Computed values

Mo$_{2}$IrRh$_{5}$ (space group No. 38), neutral molybdenum on the rhodium site (site 2 of 3), 32-atom cell
functional: PBEsol
density of states within about 0.4 eV of the Fermi level: 0.722 states/eV per atom

NbWSe$_{3}$Te (space group No. 156)
functional: OFR2
density of states within about 0.4 eV of the Fermi level: 0.491 states/eV per atom

V$_{3}$Mo$_{5}$N$_{8}$ (space group No. 10)
functional: BLYP
density of states within about 0.4 eV of the Fermi level: 0.389 states/eV per atom

VRuCoPt (space group Pmmm), neutral Pt-on-V antisite, 32-atom cell
functional: PBEsol
density of states within about 0.4 eV of the Fermi level: 0.958 states/eV per atom

Sr$_{2}$HfAlO$_{6}$ (space group No. 225)
functional: HSE06
density of states within about 0.4 eV of the Fermi level: 0.379 states/eV per atom

WCoNi (space group No. 5)
functional: r2SCAN
density of states within about 0.4 eV of the Fermi level: 0.876 states/eV per atom

Ti (space group No. 191)
functional: r2SCAN+SOC
density of states within about 0.4 eV of the Fermi level: 1.034 states/eV per atom

Fe2Co3Ge (space group P-3m1), Ni substituting for Fe (site 2 of 3), 1 in 12
functional: HSE06
density of states within about 0.4 eV of the Fermi level: 0.102 states/eV per atom
spin polarisation near the Fermi level: 70.76 %
net spin moment of the cell: 64 μB
largest spin moment on one atom: 3.325 μB

RuNiCu (space group No. 156)
functional: r2SCAN+SOC
density of states within about 0.4 eV of the Fermi level: 1.136 states/eV per atom

ordered Sn$_{0.1875}$Si$_{0.3125}$Ge$_{0.5}$ (space group No. 160)
functional: r2SCAN
density of states within about 0.4 eV of the Fermi level: 0.048 states/eV per atom

YScPt2 (space group P21/m)
functional: r2SCAN
density of states within about 0.4 eV of the Fermi level: 0.509 states/eV per atom

Sc$_{3}$Ni$_{2}$In$_{4}$ (space group No. 174), indium-site cadmium (11-fold site), 1 in 12
functional: r2SCAN+rVV10+SOC
density of states within about 0.4 eV of the Fermi level: 0.397 states/eV per atom